Simulation summary

When the gas-phase dissociative ionization e⁻ + PMe2(iPr) → PMe(iPr) + CH3⁺ + 2 e⁻ is calculated with B2GP-PLYP-D3(BJ)//ωB97X-D3(BJ) (remark: not checked against measurements), the thermochemical threshold energy at 0 K is 12.82 eV.

We ran B2GP-PLYP-D3(BJ)//ωB97X-D3(BJ) on the gas-phase dissociative electron attachment e⁻ + AlCl3(SMe2) → AlCl2(SMe2) + Cl⁻ (remark: not checked against measurements) and found that its thermochemical threshold energy at 0 K is 1.72 eV.

We ran ωB97M-V//ωB97X-D3(BJ) on electron-impact cracking of In(O₂CH)₂ gas to In(O₂CH)⁺ + O₂CH + 2e⁻ (remark: not checked against measurements) and found that its thermochemical threshold energy at 0 K is 11.32 eV.

When the gas-phase ion-pair formation e⁻ + SiMeCl3 → SiMeCl2⁺ + Cl⁻ + e⁻ is calculated with B2GP-PLYP-D3(BJ)//ωB97X-D3(BJ) (remark: not checked against measurements), the thermochemical threshold energy at 0 K is 8.45 eV.

We ran CCSD(T)//ωB97X-D3(BJ) on the gas-phase dissociative ionization e⁻ + BCl(OtBu) → BCl⁺ + OtBu + 2 e⁻ (remark: not checked against measurements) and found that its thermochemical threshold energy at 0 K is 14.12 eV.

When the gas-phase dissociative electron attachment e⁻ + Si(nPr)F3 → Si(nPr)F2⁻ + F is calculated with CCSD(T)//ωB97X-D3(BJ) (remark: not checked against measurements), the thermochemical threshold energy at 0 K is 5.44 eV.

We ran PBE0-D3(BJ)//ωB97X-D3(BJ) on the gas-phase dissociative ionization e⁻ + Si(OMe)2(OtBu) → Si(OMe)(OtBu)⁺ + OCH3 + 2 e⁻ (remark: not checked against measurements) and found that its thermochemical threshold energy at 0 K is 10.85 eV.

When the reaction SnH₂I(g) + e⁻ → SnHI⁺(g) + H(g) + 2e⁻ is calculated with r2SCAN-D4//ωB97X-D3(BJ) (remark: not checked against measurements), the thermochemical threshold energy at 0 K is 10.26 eV.

We ran r2SCAN-D4//ωB97X-D3(BJ) on dissociative electron capture by gaseous GaCl(NH₂) to form the GaCl⁻ anion and neutral NH₂ (remark: not checked against measurements) and found that its thermochemical threshold energy at 0 K is 1.09 eV.

When the gas-phase dissociative electron attachment e⁻ + Mo(EtCp)(CO)2(NO) → Mo(EtCp)(CO)(NO)⁻ + CO is calculated with ωB97M-V//ωB97X-D3(BJ) (remark: not checked against measurements), the thermochemical threshold energy at 0 K is 0.58 eV.

We ran B2GP-PLYP-D3(BJ)//ωB97X-D3(BJ) on the gas-phase dissociative electron attachment e⁻ + B(NHMe)3 → B(NHMe)2⁻ + NHMe (remark: not checked against measurements) and found that its thermochemical threshold energy at 0 K is 4.94 eV.

We ran r2SCAN-D4//ωB97X-D3(BJ) on the gas-phase dissociative ionization e⁻ + GeCl3(OPh) → GeCl2(OPh) + Cl⁺ + 2 e⁻ (remark: not checked against measurements) and found that its thermochemical threshold energy at 0 K is 16.77 eV.

When the gas-phase dissociative electron attachment e⁻ + ZrMeF2 → ZrF2 + CH3⁻ is calculated with PBE0-D3(BJ)//ωB97X-D3(BJ) (remark: not checked against measurements; a ground state's spin is unsure), the thermochemical threshold energy at 0 K is 3.22 eV.

We ran CCSD(T)//ωB97X-D3(BJ) on the gas-phase ion-pair formation e⁻ + SiMe(NC4H8) → SiMe⁻ + NC4H8⁺ (rearranged) + e⁻ (ligand: pyrrolidino) (remark: not checked against measurements) and found that its thermochemical threshold energy at 0 K is 8.43 eV.

We ran PBE0-D3(BJ)//ωB97X-D3(BJ) on electron-impact cracking of MoF₂(NH₂) gas to MoF₂⁺ + NH₂ + 2e⁻ (remark: not checked against measurements) and found that its thermochemical threshold energy at 0 K is 12.49 eV.

We ran CCSD(T)//ωB97X-D3(BJ) on the gas-phase dissociative ionization e⁻ + Ir(OMe)3 → Ir(OMe)2 + OCH3⁺ (rearranged) + 2 e⁻ (remark: not checked against measurements; a ground state's spin is unsure) and found that its thermochemical threshold energy at 0 K is 9.94 eV.

We ran CCSD(T)//ωB97X-D3(BJ) on the gas-phase dissociative ionization e⁻ + GeHMe2 → GeMe2⁺ + H + 2 e⁻ (remark: not checked against measurements) and found that its thermochemical threshold energy at 0 K is 10.25 eV.

When the PF₃⁺ + Ni(PF₃)₃ + 2e⁻ fragmentation channel of gas-phase Ni(PF₃)₄ under electron impact is calculated with PBE0-D3(BJ)//ωB97X-D3(BJ) (remark: not checked against measurements), the thermochemical threshold energy at 0 K is 12.76 eV.

We ran ωB97M-V//ωB97X-D3(BJ) on electron-impact ion-pair formation from gas-phase SnH₂I₂ giving SnHI₂⁺ and H⁻ (remark: not checked against measurements) and found that its thermochemical threshold energy at 0 K is 9.77 eV.

When the gas-phase dissociative electron attachment e⁻ + VO(OMe)2 → V(OMe)2 + O⁻ is calculated with CCSD(T)//ωB97X-D3(BJ) (remark: not checked against measurements; some of this molecule's thresholds have a large triples correction), the thermochemical threshold energy at 0 K is 4.88 eV.

When the reaction AsOCl(g) + e⁻ → AsO⁺(g) + Cl(g) + 2e⁻ is calculated with PBE0-D3(BJ)//ωB97X-D3(BJ) (remark: not checked against measurements), the thermochemical threshold energy at 0 K is 11.97 eV.

When electron-impact cracking of In(NH₂)₂ gas to In(NH₂)⁺ + NH₂ + 2e⁻ is calculated with r2SCAN-D4//ωB97X-D3(BJ) (remark: not checked against measurements), the thermochemical threshold energy at 0 K is 9.11 eV.

When the gas-phase ion-pair formation e⁻ + InMe2Et → InMe2⁺ + C2H5⁻ + e⁻ is calculated with B2GP-PLYP-D3(BJ)//ωB97X-D3(BJ) (remark: not checked against measurements), the thermochemical threshold energy at 0 K is 8.54 eV.

We ran r2SCAN-D4//ωB97X-D3(BJ) on the gas-phase dissociative ionization e⁻ + WF6(PMe3) → WF6 + PMe3⁺ + 2 e⁻ (remark: not checked against measurements) and found that its thermochemical threshold energy at 0 K is 8.18 eV.

When the gas-phase dissociative electron attachment e⁻ + TaO(OMe) → TaO + OCH3⁻ is calculated with B2GP-PLYP-D3(BJ)//ωB97X-D3(BJ) (remark: not checked against measurements), the thermochemical threshold energy at 0 K is 3.12 eV.

When the gas-phase dissociative ionization e⁻ + InMeCl → InMe⁺ + Cl + 2 e⁻ is calculated with CCSD(T)//ωB97X-D3(BJ) (remark: not checked against measurements), the thermochemical threshold energy at 0 K is 10.10 eV.

We ran PBE0-D3(BJ)//ωB97X-D3(BJ) on the gas-phase dissociative ionization e⁻ + InBr3(PMe3) → InBr3 + PMe3⁺ + 2 e⁻ (remark: not checked against measurements) and found that its thermochemical threshold energy at 0 K is 9.11 eV.

We ran CCSD(T)//ωB97X-D3(BJ) on the reaction WCl₃Br(g) + e⁻ → WCl₂Br⁺(g) + Cl(g) + 2e⁻ (remark: not checked against measurements; a ground state's spin is unsure) and found that its thermochemical threshold energy at 0 K is 11.91 eV.

We ran B2GP-PLYP-D3(BJ)//ωB97X-D3(BJ) on the gas-phase DEA pathway from Al(OH)₃ to the fragment anion OH⁻ and its neutral counterpart Al(OH)₂ (remark: not checked against measurements) and found that its thermochemical threshold energy at 0 K is 3.76 eV.

When the gas-phase ion-pair formation e⁻ + AlH2(nBu) → AlH2⁻ + nBu⁺ (rearranged) + e⁻ is calculated with PBE0-D3(BJ)//ωB97X-D3(BJ) (remark: not checked against measurements), the thermochemical threshold energy at 0 K is 9.22 eV.

We ran CCSD(T)//ωB97X-D3(BJ) on the gas-phase dissociative electron attachment e⁻ + SeCl(NHMe) → Se(NHMe) + Cl⁻ (remark: not checked against measurements) and found that its thermochemical threshold energy at 0 K is -0.97 eV.

We ran r2SCAN-D4//ωB97X-D3(BJ) on the gas-phase dissociative ionization e⁻ + GaMe2(GeH3) → GaMe(GeH3)⁺ + CH3 + 2 e⁻ (remark: not checked against measurements) and found that its thermochemical threshold energy at 0 K is 9.06 eV.